First-principles data

We ran rev-vdW-DF2 on WOF$_{2}$ adspecies on the Si termination of tetragonal WSi$_{2}$(112) (remark: some starts fell apart, so it may be short-lived) and found that its ΔE$_{ZPE}$ upon adsorption is 0.03 eV, its total net Bader charge summed over the adsorbate atoms is -1.13 e, its ΔWF on adsorption, 1.24 nm² per adsorbate is 0.65 eV and its top harmonic vibrational frequency of the adsorbed species is 628 cm^-1.